First-principles data

crystal	system	method	remark	result
amorphous In-Zn oxide (In:Zn = 1:2)	O atom (bonded to 1 In and 2 Zn at 1.94 to 2.10 Å), defect-free, quenched sample 6	LAK on r²SCAN geometries	such values missed their lab check; a learned potential made the glass	nuclear quadrupole coupling constant C_Q of ¹⁷O 3.28 MHz
amorphous In-Ga-Zn oxide (In:Ga:Zn = 3:2:1)	O atom (bonded to 1 In, 1 Ga and 2 Zn; 3.59 Å from the defect) at an O vacancy holding two H (charge 0; as two H on metals; the missing O was bonded to 3 In and 1 Ga; nearest metals In at 2.1 Å, Ga at 2.2 Å, In at 2.4 Å, In at 2.4 Å and Ga at 3.7 Å)	DFT (r2SCAN)	such values missed their lab check; a learned potential made the glass; the sign means little, as η is near 1	nuclear quadrupole coupling constant C_Q of ¹⁷O 3.06 MHz; asymmetry parameter of the nuclear quadrupole interaction 0.96
amorphous Ga2O3 (a-Ga2O3)	O atom (bonded to 3 Ga; 3.62 Å from the defect) at interstitial H (charge -1; as a hydroxyl; nearest metals Ga at 2.3 Å, Ga at 2.5 Å, Ga at 2.7 Å, Ga at 2.8 Å and Ga at 3.0 Å)	DFT (r2SCAN)	such values missed their lab check; a learned potential made the glass; metals trap two of the electrons; includes a lasting rearrangement of the glass	nuclear quadrupole coupling constant C_Q of ¹⁷O 5.82 MHz; asymmetry parameter of the nuclear quadrupole interaction 0.61
non-crystalline Ga-Zn oxide of metal composition Ga:Zn = 1:1	O atom (bonded to 2 Ga and 1 Zn at 1.85 to 1.97 Å), defect-free, quenched sample 4	r²SCAN with semicore states	such values missed their lab check; a learned potential made the glass	nuclear quadrupole coupling constant C_Q of ¹⁷O 4.77 MHz
a-In–Ga–Zn–O with cation ratio In:Ga:Zn = 2:3:1	O atom (neighbours Ga at 1.92 Å (which has 4 O), Ga at 1.93 Å (4 O), Zn at 2.22 Å (4 O), Zn at 2.25 Å (4 O); 1.72 Å from the defect) at an O vacancy (charge +2; the missing O was bonded to 2 Ga and 1 Zn; nearest metals Ga at 2.0 Å, Zn at 2.1 Å, Zn at 2.7 Å, Ga at 3.2 Å and Ga at 3.2 Å)	LAK on r²SCAN geometries	such values missed their lab check; a learned potential made the glass; includes a lasting rearrangement of the glass	nuclear quadrupole coupling constant C_Q of ¹⁷O 3.09 MHz; asymmetry parameter of the nuclear quadrupole interaction 0.37
a-In–Ga–Zn–O with cation ratio In:Ga:Zn = 4:2:3	O atom (bonded to 2 In, 1 Ga and 1 Zn; 3.25 Å from the defect) at an O vacancy with one H 3.7 Å away (charge -1; as H on metal; the missing O was bonded to 1 In, 1 Ga and 2 Zn; the metals nearest to the vacant site are Zn at 1.6 Å, In at 2.0 Å, In at 2.2 Å, Zn at 2.3 Å and Ga at 3.0 Å)	DFT (r2SCAN)	such values missed their lab check; a learned potential made the glass; it may ionize in a larger cell; metals trap two of the electrons, and in HSE06 such forms are almost never as stable as charge +1	nuclear quadrupole coupling constant C_Q of ¹⁷O -2.81 MHz; asymmetry parameter of the nuclear quadrupole interaction 0.66
amorphous In-Ga-Zn oxide (In:Ga:Zn = 1:2:1)	O atom (of a hydroxyl; neighbours Zn at 1.93 Å (which has 6 O), Zn at 2.02 Å (5 O); H at 0.967 Å; 0.97 Å from the defect) at interstitial H (charge -1; as a hydroxyl; nearest metals Zn at 2.3 Å, Zn at 2.4 Å, Zn at 2.6 Å, Ga at 2.8 Å and Ga at 3.5 Å)	HSE06 on r²SCAN geometries	such values missed their lab check; a learned potential made the glass; metals trap two of the electrons, and in HSE06 such forms are almost never as stable as charge +1; includes a lasting rearrangement of the glass	nuclear quadrupole coupling constant C_Q of ¹⁷O -7.54 MHz; asymmetry parameter of the nuclear quadrupole interaction 0.73
a-In–Ga–Zn–O with cation ratio In:Ga:Zn = 1:3:2	O atom (bonded to 1 In, 1 Ga and 2 Zn; 3.92 Å from the defect) at an O vacancy holding two H (charge 0; as two H on metals; the missing O was bonded to 2 Ga and 2 Zn; nearest metals Zn at 1.9 Å, Ga at 2.0 Å, Ga at 2.1 Å, Zn at 2.4 Å and Zn at 3.4 Å)	HSE06 on r²SCAN geometries	such values missed their lab check; a learned potential made the glass	nuclear quadrupole coupling constant C_Q of ¹⁷O 4.29 MHz